Sr2Au6Cd11 (space group R-3m); r2SCAN; crystal density 10.42 g/cm^3; formation energy ΔE_cp relative to the most competing phases 29 meV/atom; cohesive energy of the solid 2.20 eV/atom; DOS at the Fermi level 0.43 per eV per atom
LaGaGe (space group P2₁3); r2SCAN; crystal density 6.23 g/cm^3; cohesive energy of the solid 4.25 eV/atom